crystal & symmetry & functional & formation enthalpy [eV per atom] \\
\hline
tetragonal Pd3CuSn2 & P4/mmm & MACE-MPA-0 (machine-learned potential) & -0.33 \\
Mo3WS12 & P1 & PBEsol & -0.39 \\